Crystal; Symmetry; Theory; Result
Sr₃Ag₂Zn₉; No. 71; r²SCAN; "interband ε2 (3 eV) 7.8; interband ε2 (5 eV) 3.7"
Sc₄GaBiN; No. 63; r²SCAN; "states at the Fermi level per eV per atom of its element (Sc 3d) 0.85; states at the Fermi level per eV per atom of its element (Ga 4s) 0.013; states at the Fermi level per eV per atom of its element (Ga 4p) 0.17; states at the Fermi level per eV per atom of its element (Bi 6s) 0.008; states at the Fermi level per eV per atom of its element (Bi 6p) 0.051; states at the Fermi level per eV per atom of its element (N 2p) 0.035"